Computed values

With MEAM (force field), we obtain for the (1 1 0) surface of CuNi in C2/m (9.6 Å film) a surface energy σ of 1.8 J m-2.